Calculated properties

AlAs (space group F-43m), (111)[11-2] shear superimposed on a constant hydrostatic tensile stress of 2 GPa, other stress components relaxed, stress and strain relative to the hydrostatic state
functional: DFT-r2SCAN
d(Al–As) of the most stretched bond at shear strain γ = 0%: 2.480 angstrom
d(Al–As) of the most stretched bond at shear strain γ = 1.4%: 2.481 angstrom
d(Al–As) of the most stretched bond at shear strain γ = 3.5%: 2.481 angstrom
d(Al–As) of the most stretched bond at shear strain γ = 7%: 2.485 angstrom
d(Al–As) of the most stretched bond at shear strain γ = 10.5%: 2.489 angstrom
d(Al–As) of the most stretched bond at shear strain γ = 14%: 2.495 angstrom